Calculated properties

a-SiO2 (4.1 OH/nm²), reaction O-H* + O-P(NMe2)2* → (O)2P(NMe2)* + HNMe2 (later ligand exchange; following O-H* + P(NMe2)3 → O-P(NMe2)2* + HNMe2; the grafted P is bonded to one O of the surface), 1.45 nm² supercell
functional: r²SCAN+rVV10
remark: one patch of a glass that a learned potential made
newly formed P–O bond distance in the final state: 1.69 Å